Simulation summary

When ordered TiGe0.4Si0.6 (P2/m) (P = 3 GPa) is calculated with DFT (PBEsol), the calculated bandgap is 0.0 eV.
We ran DD-r2SCANH on K2MgPbI6 (Fm-3m) and found that its calculated bandgap is 3.6 eV.
We ran HSE06 hybrid DFT on Mn3N (P6_322) (+0.8% (10-10) biaxial strain) and found that its calculated bandgap is 0.0 eV.
We ran r2SCAN meta-GGA on MnIn2S2Se2 (C2) (parallel spin configuration) and found that its calculated bandgap is 1.3 eV.
We ran r2SCAN meta-GGA on Cu8Sn3 (C2/m) (using the Ag8Sn3 cell parameters) and found that its calculated bandgap is 0.0 eV.
We ran TPSS on AlB2 (P6/mmm) (+1.2% [11-20]/[1-100] shear strain) and found that its calculated bandgap is 0.0 eV.
We ran HSE06 hybrid DFT on W2Mo2SeTe7 (Cm) (+1% (100) biaxial strain) and found that its calculated bandgap is 1.0 eV.
We ran MS-B86bl on LaMnAl6 (P4/mmm) (alternating spin-up and spin-down (110) planes) and found that its calculated bandgap is 0.0 eV.
When ordered Hf0.5Ti0.5Si2 (F222) is calculated with r2SCAN meta-GGA, the calculated bandgap is 0.0 eV.
We ran DD-RSH-CAM on C2Cl4N3P (Cmcm) (at 1.5 GPa) and found that its calculated bandgap is 6.9 eV.
We ran PBEsol+DMFT on W3Ag2Ni (P4/mmm) and found that its calculated bandgap is 0.0 eV.
We ran vdW-DF-cx on CoPtNi2Si5 (Imm2) (+4.5% biaxial strain in the (001) plane) and found that its calculated bandgap is 0.0 eV.
When La2FeRu2Ni (C2/m) is calculated with PBEsol+DMFT, the calculated bandgap is 0.0 eV.
When MgNiO2 (P4/mmm) is calculated with TM, the calculated bandgap is 0.0 eV.
When HfZrV6Ge4 (Amm2) (-1.2% (001) biaxial strain) is calculated with HSE06 hybrid DFT, the calculated bandgap is 0.0 eV.
When BaSrMnZn2As2O2 (I4mm) (+1% biaxial strain in the (001) plane, other dimensions held) is calculated with DFT (PBEsol), the calculated bandgap is 0.0 eV.
We ran DFT (PBEsol) on ZnPd2In (P6_3/mmc) and found that its calculated bandgap is 0.0 eV.
When AgLi2LaBi2 (P-3m1) (using the NaLi2LaBi2 cell parameters) is calculated with M08-HX, the calculated bandgap is 2.7 eV.
When Zn2SnGeN4 (Pmn21) is calculated with DFT (PBEsol), the calculated bandgap is 0.6 eV.
We ran HSE06 hybrid DFT on W3BC3 (Imm2) (using the V3BC3 cell parameters) and found that its calculated bandgap is 0.0 eV.
When Nb3VCo2Si4 (C2) is calculated with HSE06 hybrid DFT, the calculated bandgap is 0.0 eV.
We ran r2SCAN+D3(BJ)-ATM on YGe3 (Cmcm) (P = 6 GPa) and found that its calculated bandgap is 0.0 eV.
When ordered Zr0.5Ti0.5Se2 (P2/m) (-2% (001) biaxial strain) is calculated with HSE06+D3(BJ), the calculated bandgap is 0.0 eV.
We ran HSEsol on PbAg2AlSe4 (I222) and found that its calculated bandgap is 0.0 eV.
We ran HSE06 hybrid DFT on In3Ga4P4As3 (R3m) (-4.5% (0001) biaxial strain, out-of-plane dimension fixed) and found that its calculated bandgap is 1.2 eV.
We ran MN15 on tetragonal BiOBr (P4/nmm) (-3% (001) biaxial strain) and found that its calculated bandgap is 5.0 eV. Experimentally, unstrained BiOBr (P4/nmm) has a band gap of 2.75 eV.
When HfSiO4 (Cmmm) is calculated with vdW-DF3-opt2, the calculated bandgap is 2.0 eV. In experiments on HfSiO4 (amorphous), the band gap is 6.0 eV.
When ordered Cd0.4Hg0.6S (R3m) (uniaxial ε_[1-100] = +2.4%, ε⊥ = 0) is calculated with r2SCAN meta-GGA, the calculated bandgap is 0.2 eV.
We ran HISS on Cu9In2Ge (P4/mmm) and found that its calculated bandgap is 0.0 eV.
When In5GaSb5As (P3m1) (+0.75% biaxial strain in the (0001) plane) is calculated with DFT (PBEsol), the calculated bandgap is 0.0 eV.
We ran vdW-DF-cx on GeSi7 (P-4m2) and found that its calculated bandgap is 0.5 eV.
We ran PBEsol+DMFT on ZrCoNi6 (P4/mmm) and found that its calculated bandgap is 0.0 eV.